At the transition-state theory on rev-vdW-DF2//r2SCAN+rVV10 level, the reaction N-H* + MnCp2 → N-Mn(C5H5)* + CpH (first ligand exchange) on β-Si3N4(0001) terminated with 6.0 NH2 and 6.0 NH groups per nm² (cell cross-section 1.50 nm² parallel to the surface) (remark: r2SCAN+rVV10 missed its lab check on barriers) shows a log10 k_ads→TS (k in s⁻¹) at 100 °C of -1.5, a log10 k_ads→TS (k in s⁻¹) at 200 °C of 1.5, a log10 k_ads→TS (k in s⁻¹) at 300 °C of 3.5 and a log10 k_ads→TS (k in s⁻¹) at 400 °C of 4.9.
At the transition-state theory on rev-vdW-DF2//r2SCAN+rVV10 level, the reaction O-H* + AlCl3 → O-AlCl2* + HCl (first ligand exchange) on hydroxylated bixbyite In2O3(111) surface with a bridging OH density of 3.4 nm⁻² (cell cross-section 1.78 nm² parallel to the surface) (remark: r2SCAN+rVV10 missed its lab check on barriers; the products lie above the transition state; the saddle may be that of another motion) shows a log10 k_ads→TS (k in s⁻¹) at 100 °C of -1.2, a log10 k_ads→TS (k in s⁻¹) at 200 °C of 1.9, a log10 k_ads→TS (k in s⁻¹) at 300 °C of 3.8 and a log10 k_ads→TS (k in s⁻¹) at 400 °C of 5.2.
At the transition-state theory on HSE06-D3(BJ)//r2SCAN+rVV10 with a CCSD(T) cluster correction level, the etch step (*O)3SiF + HF(g) + NH3(g) → (*O)2SiF2 + *OH + NH3(g) (HF breaking the Si-O back bond, with NH3 as the proton's relay; once the site has reacted with 1 HF) on α-quartz SiO2(0001), fully dehydroxylated, Si–O–Si bridged (computational cell spanning 1.44 nm² in the surface plane) (remark: r2SCAN+rVV10 missed its lab check on barriers; the products lie above the transition state) shows a log10 of the elementary-step rate constant in s⁻¹ from the adsorbed state at T = 25 °C of 5.6, a log10 of the elementary-step rate constant in s⁻¹ from the adsorbed state at T = 250 °C of 7.9 and a log10 of the elementary-step rate constant in s⁻¹ from the adsorbed state at T = 600 °C of 9.1.
According to transition-state theory on r2SCAN+rVV10, the reaction O-H* + Ga(NEt2)3 → O-Ga(NEt2)2* + HNEt2 (first ligand exchange) on hydroxylated β-Ga2O3(010) with a terminal-OH coverage of 5.8 per nm² and a bridging-OH coverage of 5.8 per nm² (cell cross-section 1.37 nm² parallel to the surface) (remark: this method missed its lab check on barriers; the products lie above the transition state) has a log10 k_ads→TS (k in s⁻¹) at 100 °C of 11.8, a log10 k_ads→TS (k in s⁻¹) at 200 °C of 11.9, a log10 k_ads→TS (k in s⁻¹) at 300 °C of 12.0 and a log10 k_ads→TS (k in s⁻¹) at 400 °C of 12.1.
At the transition-state theory on ωB97M-V//r2SCAN+rVV10 level, the ligand transfer F* + AlCl(CH3)2 → CH3* + AlFCl(CH3), which hands CH3 to a top Sc atom (originally bonded to 6 F) on ScF3(100) surface at a six-coordinate site (simulation cell with a 1.62 nm² cross-section parallel to the surface) (remark: r2SCAN+rVV10 missed its lab check on barriers; a higher saddle may lie on the way; the products lie above the transition state) shows a log10(k/s⁻¹) from the start of the reaction path at 150 °C of 4.9, a log10(k/s⁻¹) from the start of the reaction path at 250 °C of 6.4 and a log10(k/s⁻¹) from the start of the reaction path at 350 °C of 7.4.
According to transition-state theory on r2SCAN+rVV10, the reaction Ga(C2H5)3(g) → Ga(C2H5)2* + C2H5* (dissociative adsorption; Ga(C2H5)2 goes to the Ge rest atom and C2H5 to the Ge adatom) at an adatom and the nearest rest atom (bare Ge and bare Ge) on clean Ge(111)-2×2 with adatoms (1.66 nm² cell) (remark: this method missed its lab check on barriers) has a log10 k_ads→TS (k in s⁻¹) at 300 °C of 9.1, a log10 k_ads→TS (k in s⁻¹) at 400 °C of 9.7 and a log10 k_ads→TS (k in s⁻¹) at 500 °C of 10.0.
According to transition-state theory on HSE06-D3(BJ)//r2SCAN+rVV10, the reaction GaCl3(g) → GaCl2* + Cl* (dissociative adsorption; GaCl2 goes to the As atom and Cl to the In atom) at a threefold atom at the trench's edge and the dimer atom that it bears (bare In and bare As) on clean InAs(001)-β2(2×4) (cell cross-section 2.96 nm² parallel to the surface) (remark: r2SCAN+rVV10 missed its lab check on barriers; a lower path may exist) has a log10 k_ads→TS (k in s⁻¹) at 400 °C of 7.7, a log10 k_ads→TS (k in s⁻¹) at 550 °C of 8.6 and a log10 k_ads→TS (k in s⁻¹) at 700 °C of 9.3.
At the transition-state theory on RPBE//r2SCAN+rVV10 level, the etch step *TaOF + *F → TaOF2(g) (the Ta is an adatom, and takes F from the terrace) on Ta(110) with a terrace F density of 7.3 per nm² (simulation cell with a 1.23 nm² cross-section parallel to the surface) (remark: not checked against measurements; a higher saddle may lie on the way; its electronic state is in doubt; the products lie above the transition state) shows a log10 of the barrier-crossing rate constant in s⁻¹ at 25 °C of -1.3, a log10 of the barrier-crossing rate constant in s⁻¹ at 250 °C of 4.9 and a log10 of the barrier-crossing rate constant in s⁻¹ at 600 °C of 8.3.
According to transition-state theory on RPBE//r2SCAN+rVV10, the reaction Bi (second layer) + Ge (top layer) → Bi (top layer) + Ge (second layer) (direct exchange between the top two layers; the two bonded atoms swap places directly, with no adatom or vacancy to help) on clean Ge(001)-2×1 (2.56 nm² cell) (remark: not checked against measurements; its electronic state is in doubt; may be too high, as neighbouring dimers tilt alike at a saddle) has a log₁₀ of the first-order rate constant for barrier crossing at 300 °C, in s⁻¹ of 7.7, a log₁₀ of the first-order rate constant for barrier crossing at 400 °C, in s⁻¹ of 8.5 and a log₁₀ of the first-order rate constant for barrier crossing at 500 °C, in s⁻¹ of 9.1.
According to transition-state theory on RPBE//r2SCAN+rVV10, the reaction SH* → S* + H* (decomposition of an adsorbed fragment; the group's H moves to a surface Si atom that is two bonds from its site) at the two atoms of one dimer (Si-SH and Si-H) on otherwise clean Si0.5Ge0.5(001)-2×1, strained to the lattice of Si (−2.0%) (2.36 nm² cell) (remark: r2SCAN+rVV10 missed its lab check on barriers; one random arrangement of the alloy; the reference surface relaxed to a lower form) has a log₁₀ of the first-order rate constant for barrier crossing at 400 °C, in s⁻¹ of 8.4, a log₁₀ of the first-order rate constant for barrier crossing at 600 °C, in s⁻¹ of 9.3, a log₁₀ of the first-order rate constant for barrier crossing at 800 °C, in s⁻¹ of 9.9 and a log₁₀ of the first-order rate constant for barrier crossing at 1000 °C, in s⁻¹ of 10.3.
According to transition-state theory on rev-vdW-DF2//r2SCAN+rVV10, the reaction Si4H10(g) → Si2H5* + Si2H5* (dissociative adsorption; Si2H5 goes to the Si rest atom and Si2H5 to the Si adatom) at an adatom and the nearest rest atom (bare Si and bare Si) on unpassivated Si(111)-2×2 surface with silicon adatoms (cell cross-section 1.54 nm² parallel to the surface) (remark: r2SCAN+rVV10 missed its lab check on barriers) has a log10 k_ads→TS (k in s⁻¹) at 400 °C of 9.9, a log10 k_ads→TS (k in s⁻¹) at 600 °C of 10.5, a log10 k_ads→TS (k in s⁻¹) at 800 °C of 10.8 and a log10 k_ads→TS (k in s⁻¹) at 1000 °C of 11.1.
According to transition-state theory on HSE06-D3(BJ)//r2SCAN+rVV10, the reaction O-H* + O-AlEt2* → (O)2AlEt* + C2H6 (later ligand exchange; following O-H* + AlEt3 → O-AlEt2* + C2H6; the grafted Al is bonded to one O and one OH of the surface) on hydroxylated (0001) surface of hexagonal La2O3 with 10.0 OH groups per nm² (cell cross-section 1.20 nm² parallel to the surface) (remark: r2SCAN+rVV10 missed its lab check on barriers; may be largely strain; other bonds change too) has a log₁₀ of the first-order rate constant for barrier crossing at 100 °C, in s⁻¹ of -0.7, a log₁₀ of the first-order rate constant for barrier crossing at 200 °C, in s⁻¹ of 2.2, a log₁₀ of the first-order rate constant for barrier crossing at 300 °C, in s⁻¹ of 4.1 and a log₁₀ of the first-order rate constant for barrier crossing at 400 °C, in s⁻¹ of 5.4.